Simulation summary

Co segregated at the Σ5 (210)[001] symmetric tilt grain boundary in fcc Rh, replacing rhodium 1.2 Å from the grain-boundary plane, one solute atom for every 0.81 nm² by r2SCAN (remark: this method missed its lab check) -> segregation energy from a substitutional site in bulk Rh (negative if bound) -0.26 eV